DFT results

CaSiF₆ (calcium hexafluorosilicate) [R3̄], without spin polarization by r²SCAN → incompressibility 12 GPa